formula, space group, functional, remark, enthalpy of formation [eV/atom]
MgSc2SeS2Te, P1, DFT (r2SCAN), -, -1.58
W3Rh5, Amm2, N12, -, -0.20
ScVN2, R-3m, LAK, doubtful: it includes the strain energy of another functional's geometry, -1.57
ordered Ba0.5Ca0.5CdAg, P-3m1, hybrid DFT (HSE06), -, -0.30